DFT results

gas-phase dissociation BH(OMe)2 → BH(OMe) + OCH3 by PBE0-D3(BJ)//ωB97X-D3(BJ) (remark: not checked against measurements) -> bond dissociation energy at 0 K 5.57 eV
gas-phase dissociation MgCpH → MgH + Cp by ωB97M-V//ωB97X-D3(BJ) (remark: not checked against measurements) -> bond dissociation energy at 0 K 3.71 eV